reaction AlH2* + CuCl* → AlH2Cl* + Cu* on Cu(111) | optB88-vdW//rev-vdW-DF2 (remark: the same calculation in rev-vdW-DF2 missed its lab check; the saddle is only one stage's, and another may be higher; a lower minimum lies just before the saddle; DFT didn't follow the whole path; the top lies below the separated reactants or products) | activation barrier from the separately adsorbed reactants: -0.11 eV
CH2CHCHCH2/Mo(110) | optB88-vdW//rev-vdW-DF2 (remark: the same calculation in rev-vdW-DF2 missed its lab check) | adsorption energy (negative if bound): -2.67 eV | formation energy (against CH4(g) and H2(g)): 2.03 eV
a-Y2O3/a-SiO2 heterojunction, interface 2 | TASK (remark: one small model of the interface; the same calculation in HSE06 missed its lab check) | valence band offset (VBM of amorphous Y2O3 less that of amorphous SiO2): 1.97 eV | conduction band offset (CBM of amorphous SiO2 less that of amorphous Y2O3): 1.00 eV
ordered Hf0.5Zr0.5O2 (Cmmm), Hf-site Ti (TiHf) | DFT (r2SCAN) (remark: this charge state isn't settled) | Bader charge of the Ti atom (defect charge +2): 2.35 e
R3m InGaZnO4 with Mg substituted for 6.25% of the Zn atoms (7.7×10²⁰ cm⁻³), crystal with Ga and Zn in separate layers, periodic array of neutral dopants, at the undoped r2SCAN lattice, no spin-orbit coupling | DFT (r2SCAN) (remark: not checked against measurements) | calculated band gap of the undoped host: 1.746 eV | calculated gap between the doped cell's filled and empty bands (at the sampled k-points): 1.802 eV
H_i defect in amorphous Ga-Zn oxide, cation ratio Ga:Zn = 1:2, mean over sites, Fermi level at the conduction band minimum, against ½H2 | hybrid DFT (HSE06) (remark: a learned potential made the glass; not checked against measurements) | formation energy (charge +1): -0.33 eV | formation energy (charge -1, counting only the hydride at -1): 0.54 eV
reaction PtCl2(a) → PtCl(a) + Cl(a) on PtSi(011), Si termination, b < a < c axis convention | rev-vdW-DF2 (remark: this method missed its lab check; the surface itself rearranges) | activation barrier from the adsorbed reactant: 0.40 eV
[Ce(OH)(H2O)7]2+ (solvent: water), dodecahedral, doublet | ωB97M-V/SMD//B3LYP-D4 with no outer waters | Wiberg bond order from Ce to hydroxide: 0.96 | lowest Wiberg bond order from Ce to water: 0.22 | highest Wiberg bond order from Ce to water: 0.29
aqueous conversion of [Ru(SO4)2(H2O)4]⁻ (octahedral, doublet, ligand bound by 2 sulfuryl O) to [Ru(SO4)2(H2O)3]⁻ (octahedral, doublet, ligand bound by 3 sulfuryl O), balanced by liquid water; ligand, in any protonation state: sulfate | PBE0-D3(BJ)/SMD//B3LYP-D4 with no outer waters (remark: not checked against measurements) | standard Gibbs energy change at 25 °C: 19.0 kJ/mol
an isolated pair of neutral La and Ta atoms, lowest electronic state found, head-on collision, by centre-of-mass energy | scalar-relativistic ωB97M-V (remark: not checked against measurements) | distance of closest approach (at 1000 eV): 0.754 Å | distance of closest approach (at 3000 eV): 0.557 Å
β-Si3N4 (P63/m), Pt on Si's site, net spin 1 μB at charge +1 and 0 μB at charge 0 | hybrid DFT (HSE06) | transition level above valence band (+1/0): 0.83 eV | transition level below conduction band (+1/0): 4.94 eV
Zr2Si (I4/mcm), stoichiometric crystal | PBEsol + transition-state theory with r²SCAN vibrations (remark: the same calculation in r2SCAN missed its lab check on diffusion in compounds; a lower path may exist) | Arrhenius activation energy at 300 °C of the net-transport (not tracer) diffusivity of Zr (along c): 5.52 eV | log10 of the net-transport (not tracer) diffusivity of Zr in cm²/s at 100 °C (along c): -74.8 | log10 of the net-transport (not tracer) diffusivity of Zr in cm²/s at 300 °C (along c): -48.8 | log10 of the net-transport (not tracer) diffusivity of Zr in cm²/s at 400 °C (along c): -41.6
bare Al(111) surface, reaction SiMe3* → SiMe2* + Me* (further dissociation; following SiMe3(NMe2) → SiMe3* + NMe2*; the grafted Si is bonded to one Al of the surface), 1.10 nm² cell | transition-state theory on r²SCAN+rVV10 (remark: not checked against measurements) | log10 of the rate constant of crossing the barrier in s⁻¹ (from the start of the path, 100 °C): -4.6 | log10 of the rate constant of crossing the barrier in s⁻¹ (from the start of the path, 200 °C): -0.9 | log10 of the rate constant of crossing the barrier in s⁻¹ (from the start of the path, 300 °C): 1.5 | log10 of the rate constant of crossing the barrier in s⁻¹ (from the start of the path, 400 °C): 3.1
hafnon (HfSiO4), Hf-site Y (YHf) | DFT (r2SCAN) | Bader charge of the Y atom (defect charge -1): 2.30 e
reaction Mo((CH3)3CN)(N(CH3)2)* → Mo((CH3)3CN)* + N(CH3)2* on Mo/N-terminated β-Mo2N(001) | rev-vdW-DF2 (remark: this method puts whole depositions too far uphill; the program warned about an electronic state) | reaction energy (each species adsorbed separately): 1.15 eV
bare TiN (100) substrate, C atom (in C4H12NSi; bonded to 3 H and Si; one of 2 alike) of the adsorbed product of the step SiMe2(NMe2)2 → SiMe2(NMe2)* + NMe2*, coverage 0.86 per nm² | RPBE ΔSCF on r²SCAN+rVV10 geometries (remark: not checked against measurements; the product may have lower forms; the hole is probably overscreened in this small cell) | core-level C 1s binding-energy shift (relative to C bonded to 3 H and Si in gaseous SiMe2(NMe2)2, after adding the adsorbate-free surface's work function): -2.20 eV
amorphous 3:1:1 indium-gallium-zinc oxide, In atom (bonded to 5 O; 3.92 Å from the defect) at interstitial H (charge -1; as H on metal; nearest metals Zn at 1.7 Å, In at 1.9 Å, Zn at 2.5 Å, Ga at 3.0 Å and In at 3.1 Å) | DFT (r2SCAN) (remark: such values missed their lab check, which had only other elements; a learned potential made the glass; usually not the lowest form at this charge) | quadrupole coupling C_Q of ¹¹⁵In: -376 MHz | field-gradient asymmetry η: 0.59
gas-phase formation of HfClF3 and TiCl3F from HfF4 and TiCl4 via ligand exchange | PW6B95-D3(BJ)//ωB97X-D3(BJ) (remark: not checked against measurements) | reaction enthalpy at 298 K: -0.3 kJ/mol
[HfF2(H2O)6]2+ (solvent: water), dodecahedral, singlet | B3LYP-D4/C-PCM with no outer waters | O-H bond length of the most positive H: 0.972 Å | zero-point energy: 403.3 kJ/mol | coordination number of Hf: 8
an O vacancy with added 2 H near the interface of amorphous Al2O3 on bixbyite In2O3(001), 1.2 Å into the amorphous Al2O3 from interface 1 | DFT (r2SCAN) (remark: one site in one model; the passivant doesn't stay bonded at the defect; its depth differs with its charge; this method missed its lab check) | O-H bond length (charge state +4): 0.996 Å | harmonic O-H stretch wavenumber (charge state +4): 3119 cm-1 | anharmonic O-H stretch wavenumber (charge state +4): 2773 cm-1 | harmonic O-D stretch wavenumber (charge state +4): 2270 cm-1 | anharmonic O-D stretch wavenumber (charge state +4): 2090 cm-1
bare Co(0001) surface, reaction CoCp2 → Co(C5H5)* + C5H5* (CoCp2 = bis(cyclopentadienyl)cobalt) at a full inhibitor layer of aniline (bound by aniline → C6H6N* + ½ H2; 2.0 per nm²), 1.47 nm² cell, gas at 10 Pa | transition-state theory on optB88-vdW//r²SCAN+rVV10 (remark: not checked against measurements; a surface atom is drawn up, over an unknown barrier; an upper limit; from a constrained structure, not a true saddle; its electronic state is in doubt; the final products' energy is unknown; the true top may be higher; with estimated vibrations) | log10 of the net rate per site in s⁻¹, ignoring competing reactions (150 °C): -22.5 | log10 of the net rate per site in s⁻¹, ignoring competing reactions (250 °C): -18.1 | log10 of the net rate per site in s⁻¹, ignoring competing reactions (350 °C): -15.4
Al(CH3)2Cl adsorbed on Al/Rh-terminated RhAl(110) | detailed balance with unit sticking on r²SCAN+rVV10//rev-vdW-DF2 (remark: the same calculation in rev-vdW-DF2 missed its lab check on binding energies) | log10 of the desorption rate constant in s⁻¹ (200 °C): -0.9 | log10 of the desorption rate constant in s⁻¹ (300 °C): 2.4 | log10 of the desorption rate constant in s⁻¹ (400 °C): 4.6
one Rh adatom on Rh(111) with substitutional Pb at x = 0.25 in the first atomic layer | transition-state theory on RPBE with PBEsol's prefactor (remark: not checked against measurements; the added element's arrangement is assumed; the prefactor is assumed, and may be tenfold off) | rate per path of exchange with a surface atom (25 °C): 0.00013 s⁻¹ | rate per path of exchange with a surface atom (100 °C): 0.20 s⁻¹ | rate per path of exchange with a surface atom (250 °C): 840 s⁻¹ | rate per path of exchange with a surface atom (400 °C): 86000 s⁻¹
amorphous 1:1:2 indium-gallium-zinc oxide, Ga atom (bonded to 4 O; 3.76 Å from the defect) at an O vacancy holding one H (charge +1; as H on metal; the missing O was bonded to 1 In, 1 Ga and 2 Zn; nearest metals Zn at 1.9 Å, Zn at 1.9 Å, In at 2.3 Å, Ga at 2.9 Å and Ga at 3.6 Å) | HSE06 on r²SCAN geometries (remark: such values missed their lab check; a learned potential made the glass) | quadrupole coupling C_Q of ⁷¹Ga: -12.5 MHz
Ge (Fd-3m) with Al on 1.56% of the Ge sites (6.8×10²⁰ cm⁻³), periodic array of neutral dopants, at the undoped r2SCAN lattice, no spin-orbit coupling, conduction band edge taken at L | HSE06 on r²SCAN geometries (remark: this method missed its lab check; the band edge that is followed isn't the host's outermost in this method) | calculated change in the band gap on doping (between the host-like band edges): -0.032 eV
reactant complex of the gas-phase ligand exchange Ni(CH2CHCH2)Cp + AlH3 → NiH(CH2CHCH2) + AlH2Cp, singlet | ωB97M-V//ωB97X-D3(BJ) (remark: not checked against measurements) | enthalpy at 298 K relative to the separated reactants: -43.3 kJ/mol
LiIrAl2 intermetallic (Fm-3m), averaged over orientations, single crystal with fully diffuse surfaces | PBEsol + a Boltzmann size-effect model (remark: not checked against measurements; its bulk resistivity comes from a calculation that missed its lab check) | thin-film resistivity at 295 K (5 nm thick): 17.7 μΩ cm | thin-film resistivity at 295 K (10 nm thick): 13.7 μΩ cm | thin-film resistivity at 295 K (20 nm thick): 11.5 μΩ cm | thin-film resistivity at 295 K (50 nm thick): 10.2 μΩ cm
La substituting for Hf at a (011)-oriented head-to-tail 90° domain wall in ferroelectric orthorhombic HfO2 (Pca21), a twin that exchanges b and c, by the operation (a,c,b), charge -1, defect at (0.5, 0.5, 0) of the non-polar parent's cell, one defect per 74 Å² of wall | LDA on r²SCAN+rVV10 geometries (remark: not checked against measurements; the two domains differ here, though by symmetry they shouldn't; the periodic cell distorts the wall's potential step; the wall slides freely from some places; uncorrected for its images' field, which can attract the wall) | binding energy to the wall (positive if they attract): 0.420 eV
SiC (P63mc), P_Si at the Si core of the basal-plane 90° Shockley partial dislocation, 4H polytype, Burgers vector 1/3⟨1-100⟩, line along ⟨11-20⟩, glide plane (0001), core structure: glide set, with the double-period reconstruction, one defect per 12.3 Å of line | DFT (r2SCAN) (remark: this method missed its lab check in Si) | binding energy to the dislocation (positive if they attract, Fermi level 0.48 eV above the valence band): 0.75 eV | binding energy to the dislocation (positive if they attract, Fermi level 2.4 eV above the valence band): 0.83 eV
diamond-cubic Ge, divacancy (VGe–VGe), at the measured lattice, charge -1, spin 1/2, about Cs symmetry, nucleus: Ge with 3 Ge at 2.47 to 2.54 Å, 4.49 Å from the atom with the most spin, mean of 2 alike | PBEsol on HSE06 geometries (remark: this charge is never the stable one; another electronic state than HSE06's; may be spin-contaminated) | net spin on the atom (in its Voronoi cell): 0.069 electrons
gas-phase reaction TaBr → Ta + Br | a collision-limit estimate on ωB97M(2)//PBE0-D3(BJ) (remark: not checked against measurements; spin-orbit coupling is treated only roughly; a ground state's spin is unsure) | log10 of an upper bound on the high-pressure rate constant in s⁻¹ (200 °C): -22.7 | log10 of an upper bound on the high-pressure rate constant in s⁻¹ (300 °C): -16.3 | log10 of an upper bound on the high-pressure rate constant in s⁻¹ (400 °C): -11.7
*SiClI3 → *SiClI2 + *I on NiSi2(111) (Si-terminated) | optB88-vdW//rev-vdW-DF2 (remark: the same calculation in rev-vdW-DF2 missed its lab check) | activation barrier from the adsorbed reactant: 0.27 eV | energy of the transition state relative to the gas-phase reactant: -0.58 eV